YbLu3Co8 (P-4m2) by PBEsol => electron spin polarization in an energy window around EF -49.36 %, maximum local spin moment 1.174 μB
La2Pd2Si (No. 71) by PET-OMAD-S (machine-learned potential) (remark: without LO-TO splitting) => ω_max(Γ) 258 1/cm
TiOsIrAl (No. 216) by sX-LDA => calculated band gap 0.6 eV
BaCaAgBi (F-43m) by PBEsol => bulk modulus B0 36 GPa
ordered Mg0.25Zn0.75O (No. 166), pressurized to 4 GPa by r2SCAN => orientation-averaged phonon thermal conductivity at room temperature 8.555 W/m·K, κL (⊥ c, 300 K) 9.355 W/m·K, phonon thermal conductivity along the c-axis at room temperature 6.955 W/m·K, average κL at room temperature (isotopically pure) 8.719 W/m·K
ZnBiInS4 (Imma) by PBEsol => lowest Γ-point phonon frequency excluding acoustic modes (imaginary reported as negative) 28.89 1/cm
RhPt2Sn2 (No. 164) by LDA (remark: doubtful: the cell is unstable against strain in DFT) => elastic stiffness constant C11 166.5 GPa, elastic stiffness constant C12 232.2 GPa, elastic stiffness constant C13 103.5 GPa, elastic stiffness constant C33 257.2 GPa, elastic stiffness constant C44 29.96 GPa
hafnium(IV) selenide (No. 166) by r2SCAN+rVV10 => calculated density 7.202 g/cm3, average nearest-neighbor distance 2.669 Å, unit-cell parameter a 3.754 Å, unit-cell parameter c 19.07 Å, mean distance d_avg of the 6 nearest atoms from the Hf site 2.669 Å [expt.: HfSe2 (P-3m1): density = 7.46 g/cm³]